Simulation summary

La6ZnAl5 (Cmmm, no. 65) by r2SCAN → reflectivity (450 nm) 70 %, reflectivity (550 nm) 58 %, reflectivity (633 nm) 57 %, reflectivity (650 nm) 58 %
Ta2MoAu (P4/mmm, no. 123) by r2SCAN → volume per atom 17.1 Å3/atom
BaMgAu2In (I-4m2, no. 119) by r2SCAN → electric field gradient Vzz at Ba 5.14 ×10²¹ V/m², Ba quadrupolar asymmetry parameter ηQ 0.00, Ba quadrupolar coupling constant CQ (absolute value) 29.4 MHz, Ba NQR frequency ν_NQR (highest line) 14.7 MHz, electric field gradient Vzz at Mg 0.34 ×10²¹ V/m², Mg quadrupolar asymmetry parameter ηQ 0.00
Ti2VAl (P4/mmm, no. 123) by r2SCAN (remark: metallic, and in good metals electrons carry most of the heat) → bulk-to-shear modulus ratio 2.49, longitudinal sound velocity 6.53 km s⁻¹, shear wave velocity 3.34 km s⁻¹, mean sound velocity vm 3.74 km s⁻¹, Debye temperature 443 K, minimum lattice thermal conductivity κ_min 1.2 W/m·K
K2MgHF3 (Immm, no. 71) by r2SCAN → electric field gradient Vzz at K -0.45 ×10²¹ V/m², K quadrupolar asymmetry parameter ηQ 0.29, K quadrupolar coupling constant CQ (absolute value) 0.663 MHz, K NQR frequency ν_NQR (highest line) 0.336 MHz, electric field gradient Vzz at Mg -0.35 ×10²¹ V/m², Mg quadrupolar asymmetry parameter ηQ 0.54
Sr3Al2SnO9 (P-3m1, no. 164) by r2SCAN (remark: metallic, and in good metals electrons carry most of the heat) → bulk-to-shear modulus ratio 2.03, longitudinal sound velocity 7.06 km s⁻¹, shear wave velocity 3.85 km s⁻¹, mean sound velocity vm 4.30 km s⁻¹, Debye temperature 562 K, minimum lattice thermal conductivity κ_min 1.6 W/m·K
LaRu2Zn2B (P4/mmm) by r2SCAN → electron occupation of the 5d subshell per lanthanum atom 2.3, mean energy of the filled lanthanum 5d states measured from the Fermi level -2.46 eV, electron occupation of the 4f subshell per lanthanum atom 0.2, mean energy of the filled lanthanum 4f states measured from the Fermi level -1.58 eV, electron occupation of the 4d subshell per ruthenium atom 7.5, mean energy of the filled ruthenium 4d states measured from the Fermi level -2.15 eV
AgI2Cl4 (Imm2, no. 44) by r2SCAN+rVV10 → net magnetization 0.02 μB per atom
C4H17B11 (P2_1/m, no. 11) by HSE06 → calculated smallest direct gap 4.34 eV, calculated E_gap with SO coupling 4.34 eV
ordered Hf0.75Zr0.25C (Pm-3m, no. 221) by r2SCAN → unscreened plasma frequency 3.27 eV, rms band velocity at the Fermi level 6.58 ×10⁵ m/s, interconnect figure of merit ρλ 32.5 ×10⁻¹⁶ Ω m²
Sr3Pd2Sn3 (Cmcm, no. 63) by r2SCAN → N_4d(EF) of Sr in states/(eV·Sr atom) 0.59, N_4d(EF) of Pd in states/(eV·Pd atom) 0.37, N_5s(EF) of Sn in states/(eV·Sn atom) 0.046, N_5p(EF) of Sn in states/(eV·Sn atom) 0.98
TiAsS (Immm, no. 71) by r2SCAN → interband ε2 at 3 eV 19, interband ε2 at 5 eV 10